Q: What does HSE give for Al on Mo's site in free-standing monolayer 2H-MoSe2 (remark: a lower bound, as the guest's own compounds aren't counted; not checked against measurements)?
A: The formation energy when neutral (Mo-rich, with Al from fcc Al) is 2.87 eV and the formation energy when neutral (Se-rich, with Al from fcc Al) is 0.56 eV.

Task: estimate the r2SCAN+rVV10 result for Re_Mo in free-standing monolayer 2H-MoS2 (remark: depends on the cell's size; a lower bound, as the guest's own compounds aren't counted; not checked against measurements).
Answer: formation energy when neutral (Mo-rich, with Re from hcp Re) 1.94 eV and formation energy when neutral (S-rich, with Re from hcp Re) -0.84 eV

Task: estimate the HSE result for Cl_S–V_S complex with both defects in the same S plane of free-standing monolayer 2H-WS2 (remark: not checked against measurements).
Answer: formation energy when neutral (from Cl2 gas and α-S) 4.33 eV

Task: estimate the r2SCAN+rVV10 result for Ag adatom on free-standing monolayer 2H-WSe2 (remark: not checked against measurements).
Answer: formation energy when neutral (from fcc Ag) 2.45 eV

Q: What does r2SCAN+rVV10 give for Ga_Te in free-standing monolayer 2H-MoTe2 (remark: not checked against measurements)?
A: The formation energy when neutral (from solid Ga and solid Te) is 2.10 eV.